compound; space group; method; remark; lowest optical phonon at the zone centre (negative if imaginary) [cm⁻¹]
V7Fe6; R-3m, no. 166; GGA-PBEsol; -; 118.6
YPtZnAl2; I4mm, no. 107; GGA-PBEsol; -; 85.48
LaAlGe2; Cmcm, no. 63; GGA-PBEsol; -; 31.49
Mg3ZnIn2; P4/mmm, no. 123; GGA-PBEsol; -; 38.32
Hf4Sb2AsP; P-3m1, no. 164; GGA-PBEsol; -; 76.77
Ni6Ge2Si; P-62m, no. 189; MACE-MPA-0 (machine-learned potential); -; 100.2
Pb4SSe3; P2_1/m, no. 11; PET-OMAD-S (machine-learned potential); -; 23.47
HfSbSe4; C2/m; rVV10; -; 35.44
Na2HOBr; P2_1/m, no. 11; GGA-PBEsol; -; 56.37
WRu5Al4; P4/mmm; GGA-PBEsol; -; 73.72
FeCo4Ni8; C2/m, no. 12; PET-OMat-S (machine-learned potential); -; 94.76
Y4Pd2Ag; R-3m; PET-OMat-S (machine-learned potential); -; 70.16
KMnCl3; P2_1/m, no. 11; GGA-PBEsol; not the ground state; 42.18
TaMo2CN2; P-6m2; SevenNet-0 (machine-learned potential); -; 70.01
Ti6In2N; P-3m1, no. 164; GGA-PBEsol; -; 84.51
CoPtNi2; I-4m2, no. 119; GGA-PBEsol; -; 156.8
LaNbMnGe2; I-4m2, no. 119; PET-OMat-S (machine-learned potential); -; 99.59
WV2IrO8; Imm2; GGA-PBEsol; -; 130.9
Li2BrI; Cm, no. 8; PET-OMat-S+D3(BJ) (machine-learned potential); -; 33.26
Zr2Ti2C3N; R-3m; PET-OMAD-S (machine-learned potential); -; 144.4
AuCrTe2; R-3m; PET-OMat-S (machine-learned potential); -; 53.57
Hf2Ga2Al; Fdd2, no. 43; GGA-PBEsol; -; 71.47
TiNiCu2; P2_1/m, no. 11; GGA-PBEsol; -; 107.9
MoRh3Al2; P4/mmm, no. 123; MACE-MPA-0 (machine-learned potential); -; 91.45